Compound & Symmetry & Theory & Reuss bulk modulus at room temperature from a machine-learning interatomic potential [GPa] \\
\hline
LuZn12 & I4/mmm & a learned potential, Reuss's bound at 300 K, on a structure that the potential relaxed and DFT didn't & 78.9 \\